DFT results

MgRh2Al (space group P4/mmm) was studied in DFT (LDA), where its formation energy equals -0.8 eV/atom.
Within HSE06+D3, ZnAt2 (space group C2/c) is found to have a highest phonon frequency at q = 0 for the cell used in the calculation of 186.6 cm-1.
Ge2BiSbSe5 (space group Cm) was studied in HISS, where its electron effective mass equals 0.16 m_e.
Within SCAN+rVV10, PbAlBHfSe6 (space group R3) is found to have a theoretical E_gap of 1.6 eV.
Within DFT (PBEsol), ordered Ga0.25Al0.75P0.75Sb0.25 (space group P3m1) is found to have a formation energy of -0.4 eV/atom.
Within DFT (r2SCAN), MgZr2Rh (space group P4mm) is found to have a ρλ perpendicular to the c-axis of 18.58 10⁻¹⁶ Ω m² and a ρλ product along [001] of 25.20 10⁻¹⁶ Ω m².
Within WC, cubic antiperovskite Ca3AuN is found to have a density of states within about 0.2 eV of the Fermi energy of 0.522 states/eV per atom.
Ti4C5 (space group I4/m) (constrained to the Ti4O5 lattice) was studied in TM, where its density of states within about 0.2 eV of the Fermi energy equals 0.381 states/eV per atom.
PtFe2Pd (space group P4/mmm) was studied in vdW-DF-cx, where its density of states within about 0.4 eV of the Fermi energy equals 0.777 states/eV per atom, its spin polarisation in the vicinity of the Fermi level equals -54.02 % and its maximum spin magnetic moment on a single atom equals 2.912 μ_B.
Within HSE06+SOC, NaGdSe2 (space group R-3m) (-2.4% biaxial strain in the (0001) plane) is found to have a maximum spin magnetic moment on a single atom of 6.827 μ_B and a highest atom-resolved orbital moment m_L in absolute value of 0.009 μ_B.
Cs2CdCl2Br2 (space group I4/mmm) was studied in DFT (r2SCAN) (remark: without LO-TO splitting), where its top zone-centre optical mode equals 208 cm-1.
Within TM, AgPt2Zn (space group I-4m2) is found to have a mean atomic volume of 15 Å^3/atom.
TaNbMo2P4 (space group Pmm2) was studied in DFT (PBEsol), where its B_0 equals 220 GPa.
Within DFT (PBEsol), Lu3AgGa2 (space group P4/mmm) is found to have a min. optical phonon freq. at Γ (imag. as negative) of 63.30 cm-1.
MnSnAl (space group P4_2/mmc) was studied in SevenNet-l3i5 (machine-learned potential), where its mean atomic volume equals 18 Å^3/atom.
TiAl3-type NbGa3 (-0.8% strain applied along the [001] axis) was studied in r²SCAN+rVV10, where its density of states within about 0.2 eV of the Fermi energy equals 0.132 states/eV per atom, its E(ε) − E(0) equals 0.889 meV atom⁻¹ and its stress along the uniaxial loading direction (positive for tension) equals -2.187 GPa.
Within DFT (r2SCAN), GaAl3N4 (space group Cm) (-0.5% biaxial strain in the (001) plane) is found to have an E(ε) − E(0) of 0.763 meV atom⁻¹ and an avg. in-plane stress (+ = tension) of -2.097 GPa.
Within PET-OMAD-S (machine-learned potential), VTaNbIr (space group F-43m) (constrained to the TiTaNbIr lattice) (remark: without LO-TO splitting) is found to have a top zone-centre optical mode of 230 cm-1.
Ta3Cr (space group P4/mmm) was studied in PBEsol+DMFT, where its largest paramagnetic-state d-shell local moment at long times equals 0.376 μ_B, its largest instantaneous d-electron local moment equals 1.914 μ_B and its mass enhancement m*/m equals 1.145.
Within mBEEF, ordered In0.8Al0.2As (space group I-4) is found to have a mean atomic volume of 27 Å^3/atom.
Within GW (G₀W₀@r²SCAN), β-SeO2 (under biaxial strain of +1.6% in the (001) plane, other dimensions fixed) is found to have a theoretical min. direct gap of 5.793 eV.
Ca3AlN3 (space group P4/mmm) (-1% strain applied along the [001] axis) was studied in hybrid DFT (HSE06) (remark: without LO-TO splitting), where its top zone-centre optical mode equals 1014 cm-1.
NaLi2ScP2 (space group P-3m1) was studied in DFT (PBEsol), where its mean atomic volume equals 16 Å^3/atom.
Ba4H4At3Cl (space group I4mm) was studied in DFT (PBEsol), where its static k value equals 10.
Within DFT (PBEsol), ordered Al0.75Ga0.25P0.5As0.5 (space group Amm2) (-0.8% strain applied along the [100] axis) is found to have an E(ε) − E(0) of 0.511 meV atom⁻¹ and a stress along the uniaxial loading direction (positive for tension) of -0.953 GPa.
Within DFT (PBEsol), InAu2Bi (space group Pmmn) is found to have a min. optical phonon freq. at Γ (imag. as negative) of 24.39 cm-1.
Na2Fe2OTe2 (space group I4/mmm) (on the lattice of Na2Fe2OSe2) was studied in DFT (PBEsol), where its min. optical phonon freq. at Γ (imag. as negative) equals 73.47 cm-1.
RbFeIrAs2 (space group I-4m2) was studied in hybrid DFT (HSE06), where its magnetic moment equals 0.5 μB per atom.
Within HISS, ordered CdSe0.2Te0.8 (space group R3m) is found to have an electron effective mass of 0.13 m_e.
Ba3BrCl5 (space group Amm2) was studied in optB88-vdW, where its theoretical E_gap equals 4.4 eV.
Within r²SCAN+D3(BJ), cinnabar (HgS) (space group P3221) (+0.75% uniaxial strain along [0001]) is found to have a theoretical E_gap of 1.7 eV. When unstrained HgS (cinnabar (alpha), P3121) is measured, the band gap is 2.1 eV (direct).
Within HSEsol, Hf2V3Co (space group R-3m) (+2% strain applied along the [11-20] axis) is found to have a mean atomic volume of 15 Å^3/atom.